Calculated properties

When a neutral Cl vacancy (site 2 of 3) in HMnCl3 [P-1] (30-atom cell) is calculated with DFT (LDA) (remark: not the ground state), the calculated gap between filled and empty levels is 0.560 eV.